{"formula": "W", "sg": "Im-3m", "case": "Ag on W's site at the 1/2⟨111⟩ screw dislocation, Burgers vector 1/2⟨111⟩, line along ⟨111⟩, one defect per 8.2 Å of line", "xc": "PBEsol", "distance from Ag to its nearest atom (in the bulk) [Å]": 2.77, "Löwdin charge of Ag (in the bulk) [e]": 0.62}
{"formula": "cobalt metal", "sg": "No. 194", "case": "Ag_Co at a basal <a>-type edge dislocation, 1/3⟨11-20⟩(0001) slip system, line direction ξ = ⟨1-100⟩, 1 defect per 8.7 Å of line length", "xc": "RPBE", "distance from Ag to its nearest atom (in the bulk) [Å]": 2.59, "Löwdin charge of Ag (in the bulk) [e]": 0.34, "Hirshfeld moment of Ag (in the bulk) [μB]": 0.04}